Calculated properties

Q: What does HSE06 on r²SCAN geometries give for a Zn atom (bonded to 4 O; 3.15 Å from the defect) at an O vacancy (charge +2; the missing O was bonded to 2 In and 2 Zn; nearest metals In at 2.4 Å, Zn at 2.4 Å, In at 2.4 Å, Zn at 2.5 Å and Zn at 3.2 Å) in amorphous phase of InGaZnO4 (270 K/ps quench) (remark: such values missed their lab check; a learned potential made the glass)?
A: The quadrupole coupling C_Q of ⁶⁷Zn is 13.8 MHz.